DFT results

Q: What does r²SCAN+rVV10//rev-vdW-DF2 give for the reaction CH2C* → CHC* + H* on Si-terminated tetragonal WSi2(112) (remark: not checked against measurements; the surface itself rearranges)?
A: The ΔE$_r$ (each adsorbed species calculated separately) is -0.32 eV.

Q: What does ωB97M-V//r²SCAN+rVV10 give for the reaction O-H* + MoO2Cl2 → O-MoO2Cl* + HCl at a full inhibitor layer of hexafluoroacetylacetone (enol) (bound by Hhfac + OH* → C5HO2F6* + H2O; 2.7 per nm²) on a-Al$_2$O$_3$ (7.2 OH/nm²) (1.11 nm² cell) (remark: not checked against measurements; one patch of a glass that a learned potential made; the slab has a lower form)?
A: The TS energy relative to separated reactants is 0.67 eV, the energy barrier with respect to the adsorbed state is 1.14 eV, the reaction energy with the products still adsorbed, referenced to the separated reactants is 0.05 eV and the net reaction energy with reactants and products at infinite separation is 0.16 eV.

Q: What does RPBE on rescaled rev-vdW-DF2 geometries give for the RhAl(110) slab with one Mo atom substituted at the Rh site 2.3 Å below its Al/Rh-terminated surface (remark: the same calculation in rev-vdW-DF2 missed its lab check on pure metals)?
A: The E$_f$(Mo_Rh) with respect to solid Mo and Rh is 2.86 eV and the impurity segregation energy, E(this site) − E(same site type 4.3 Å deep) is 0.27 eV.

Q: What does r²SCAN + Boltzmann transport with a constant relaxation time give for monoclinic Sr$_3$Ge$_2$N$_2$ [P2$_1$/m] (r2SCAN structure, axes b < a < c) (remark: this method missed its lab check on Hall coefficients for a constant mean free path; so anisotropic that a polycrystal's value can lie far from the mean; numerically unsure, as it hardly conducts in one direction)?
A: The directionally averaged low-field Hall coefficient R$_0$ at T = 295 K is 3.24 ×10⁻¹⁰ m³/C.

Q: What does r2SCAN meta-GGA give for an O atom (bonded to 2 In, 1 Ga and 1 Zn; 3.51 Å from the defect) at interstitial H (charge -1; as a hydroxyl; nearest metals In at 2.3 Å, Zn at 2.4 Å, In at 2.6 Å, In at 2.7 Å and In at 3.4 Å) in amorphous mixed oxide of indium, gallium and zinc in the atomic proportions 4:1:1 (remark: such values missed their lab check; a learned potential made the glass; it may ionize in a larger cell; metals trap two of the electrons, and in HSE06 such forms are almost never as stable as charge +1; includes a lasting rearrangement of the glass)?
A: The ¹⁷O QCC (C_Q) is 3.07 MHz and the electric field gradient asymmetry parameter is 0.77.

Task: estimate the rev-vdW-DF2 result for Si-terminated PtSi(011) slab (axes b < a < c) carrying adsorbed SiH$_3$N(CH$_3$)$_2$.
Answer: nearest surface Si distance from adsorbate N 1.98 Å, C–N bond length in the adsorbate 1.50 Å, N–Si bond length in the adsorbate 1.85 Å and longest silicon-hydrogen bond length in the adsorbate 1.49 Å

Task: estimate the optB88-vdW//rev-vdW-DF2 result for CH$_2$CHCCH* → CH$_2$CHCC* + H* on Mo(111) (remark: not checked against measurements).
Answer: ΔE$_r$ (each adsorbed species calculated separately) -0.45 eV

Task: estimate the r²SCAN + Landauer transport result for NiAl (CsCl prototype) with Ni replaced by Co at the Σ5 [001](310) STGB (3.86 solute atoms per nm²) (remark: this method missed its lab check on pure metals' clean boundaries; the solute hardly binds there; the solute's site lies off the boundary plane; what a magnetic solute adds depends strongly on the functional; the functionals differ on the solute's moment; may not be converged).
Answer: additional specific resistance due to the solute 0.23 fΩ m², area-normalized resistance 0.805 fΩ m², mean electron reflectivity 44.6 % and Landauer conductance per unit area 0.5542 ×10¹⁵ S/m²

Task: estimate the ωB97X-D3(BJ) result for gaseous Ti(O)H2⁺ (doublet, rearranged, cation of: dihydridooxotitanium).
Answer: per-atom H Hirshfeld spin population 0.00

Task: estimate the r2SCAN meta-GGA result for an O$_2$ molecule at an interstitial site in amorphous InGaZnO with an In:Ga:Zn ratio of 2:3:1 (at a site beside a void where it rests at charge 0 as a triplet O2 molecule, with O bonded to In at 2.56 Å, and O bonded to no metal) (remark: a learned potential made the glass; not checked against measurements, and a related check on crystals missed; one site in one model).
Answer: effective correlation energy U -0.20 eV

Task: estimate the ωB97M-V//ωB97X-D3(BJ) result for the gas-phase fragmentation of AlCl(NiPr2)⁺ to Cl⁺ and neutral Al(NiPr2) (remark: not checked against measurements).
Answer: ΔE$_{diss}$(0 K) 10.11 eV

Task: estimate the r²SCAN+rVV10 result for the reaction GaH(g) → GaH* (adsorption of a growth species) on Al-adatom-stabilized clean AlN(0001)-(2×2) surface (1.00 nm² cell) (remark: not checked against measurements; includes a rearrangement of the surface).
Answer: ΔE$_{ads}$ (negative when energetically favorable) -3.14 eV